Pt adatom at a close-packed Ir(100) step
functional: transition-state theory on r2SCAN+rVV10
remark: this method missed its lab check on barriers; the prefactor is assumed, and may be tenfold off
rate per path of descending the step by exchange (25 °C): 2.2e-15 s⁻¹
rate per path of descending the step by exchange (100 °C): 5.8e-10 s⁻¹
rate per path of descending the step by exchange (250 °C): 0.00087 s⁻¹
rate per path of descending the step by exchange (400 °C): 2.3 s⁻¹